Simulation summary

tetragonal CsRbMg₂Sb₂ (space group P4mm) | vdW-DF3-opt2 | computed largest eigenvalue gap in the neighborhood of the Fermi level: 0.908 eV | computed HOMO-LUMO gap: 0.908 eV